1. Ta2CoAs (Amm2): r²SCAN electrons per atom (filled shells, As 4p) 3.7, band centre from the Fermi level (filled shells, As 4p) -5.43 eV
2. ReCs2Br2Cl4 (I4/mmm): r2SCAN+rVV10 electron density of states mass 5.7 m_e, effective density of conduction states at 300 K 3.4e+20 per cm³, distance to the next conduction band of its spin 0.00 eV, hole mass 4.8 m_e, hole density of states mass 5.7 m_e, effective density of valence states at 300 K 3.4e+20 per cm³